Computed values

thermal ALD MoSi2 grown on Si-terminated (10-11) hexagonal MoSi2 with MoBr4, SiCl4 and H2 dosed in that order, doses: 10 Pa for 2 s then 100 Pa for 10 s then 100 Pa for 10 s, with 5 s purges
functional: a mean-field microkinetic model on optB88-vdW//rev-vdW-DF2 (worse than guessing on published processes)
remark: this model missed its lab check; growth from the precursor alone may be false; some by-products' volatility is assumed; saturation is unsure, as dense layers rebuild the surface; no growth of MoSi2, with solid MoBr2 favoured; that may be false, as this functional puts deposition too far uphill
net number of Mo atoms deposited per unit area per cycle at 100 °C: 0.00 atoms/nm²
net number of Si atoms deposited per unit area per cycle at 100 °C: 0.00 atoms/nm²
net number of Mo atoms deposited per unit area per cycle at 200 °C: 0.048 atoms/nm²
net number of Si atoms deposited per unit area per cycle at 200 °C: 0.00 atoms/nm²

thermal-mode ALD of Mo5Si3, step 1 MoF6, step 2 SiHCl3, step 3 H2, on the Si-terminated Mo5Si3(110) growth surface, doses: 10 Pa for 2 s then 100 Pa for 10 s then 100 Pa for 10 s, with 5 s purges
functional: a mean-field microkinetic model on rev-vdW-DF2 (worse than guessing on published processes)
remark: this model missed its lab check; saturation is unsure, as dense layers rebuild the surface; self-limited growth, off the film's composition
net number of Mo atoms deposited per unit area per cycle at 400 °C: 0.16 atoms/nm²
net number of Si atoms deposited per unit area per cycle at 400 °C: 0.00 atoms/nm²

thermal ALD Mo2N from MoBr4 + H2 + NH3 (in that order) on Mo/N-terminated β-Mo2N(001), doses: 10 Pa for 2 s then 100 Pa for 10 s then 100 Pa for 10 s, with 5 s purges
functional: a mean-field microkinetic model on rev-vdW-DF2 (worse than guessing on published processes)
remark: this model missed its lab check; the model lacks some of a nitride's states, so a lack of growth may be false; growth from the precursor alone may be false; saturation is unsure, as dense layers rebuild the surface; by-products leave only because the model's crowding weakens their binding; unlimited, CVD-like growth from an endless supply of gas, off the film's composition
net number of Mo atoms deposited per unit area per cycle at 400 °C: 0.79 atoms/nm²
net number of N atoms deposited per unit area per cycle at 400 °C: 0.79 atoms/nm²

thermal ALD of Mo on Mo(111) from Mo(CH2CHCH2)Cp(CO)2, then NH3, doses: 10 Pa for 2 s then 100 Pa for 10 s, with 5 s purges
functional: a mean-field microkinetic model on optB88-vdW//rev-vdW-DF2 (worse than guessing on published processes)
remark: this model missed its lab check; the precursor already loosens a ligand as it lands; the model has no sink for the precursor's carbon, so any that stays limits growth; saturation is unsure, as dense layers rebuild the surface; no growth of Mo, with solid C favoured; that may be false, as this functional puts deposition too far uphill
net number of Mo atoms deposited per unit area per cycle at 100 °C: 0.00 atoms/nm²
net number of Mo atoms deposited per unit area per cycle at 200 °C: 0.00 atoms/nm²
net number of Mo atoms deposited per unit area per cycle at 400 °C: 0.00 atoms/nm²

thermal ALD of Mo3Si from molybdocene dihydride with subsequent SiH4 doses, on the (110) face of Mo3Si terminated by Si, doses: 10 Pa for 2 s then 100 Pa for 10 s, with 5 s purges
functional: a mean-field microkinetic model on RPBE//rev-vdW-DF2 (worse than guessing on published processes)
remark: this model missed its lab check; growth from the precursor alone may be false; the model has no sink for the precursor's carbon, so any that stays limits growth; no growth of Mo3Si, with solid SiC favoured; that may be false, as this functional puts deposition too far uphill
net number of Mo atoms deposited per unit area per cycle at 200 °C: 0.00 atoms/nm²
net number of Si atoms deposited per unit area per cycle at 200 °C: 0.00 atoms/nm²
net number of Si atoms deposited per unit area per cycle at 400 °C: 0.0065 atoms/nm²